Simulation summary

compound, symmetry, method, result
cubic ScPtGe, No. 216, r2SCAN, mean atomic volume 19 Å³ per atom
TlYTe2, R-3m, r2SCAN+rVV10, net magnetic moment μ 0.0 μB/atom
rhombohedral Ca3Ag2Al7, No. 166, PBE, ΔH_f -0.3 eV per atom
tetragonal Ba3Lu2O5Cl2, No. 139, PBE, mean atomic volume 20 Å³ per atom
rhombohedral HfTaN3, No. 161, r2SCAN, density ρ 11.09 g/cm3; E_compound − E_competing phases 39 meV per atom; cohesive energy 7.25 eV per atom
hexagonal Mn2BiSb, No. 187, r2SCAN with spin-orbit coupling in second variation, orbital moment m_L of the most magnetic atom calculated with r²SCAN 0.042 Bohr magnetons
Ba2CuF6, Cmce, PBEsol, calculated direct gap E_g^dir 0.97 eV
orthorhombic RbCoO2, No. 63, r2SCAN+rVV10, bulk modulus B 40 GPa